{"compound": "LiPbMoF6", "space_group": "P-31c, #163", "method": "r²SCAN+U", "nearest-neighbour Li–F distance [Å]": 2.04, "nearest-neighbour Mo–F distance [Å]": 2.07, "nearest-neighbour Pb–F distance [Å]": 2.47}
{"compound": "Mg5CdS6", "space_group": "C2/m", "method": "r2SCAN meta-GGA", "C44 [GPa]": 51.0, "C55 [GPa]": 51.3, "C66 [GPa]": 53.0, "C15 [GPa]": 2.4, "C25 [GPa]": -2.3, "C35 [GPa]": 0.0}
{"compound": "TiMnCo2Rh2Al2", "space_group": "P-4m2, #115", "method": "r2SCAN meta-GGA", "reflectivity for light of wavelength 450 nm [%]": 54, "reflectivity for light of wavelength 550 nm [%]": 52, "reflectivity for light of wavelength 633 nm [%]": 52, "reflectivity for light of wavelength 650 nm [%]": 52}
{"compound": "AgBi2VO6", "space_group": "R3, #146", "method": "r2SCAN meta-GGA", "remark": "elastically unstable", "density ρ [g/cm³]": 8.00}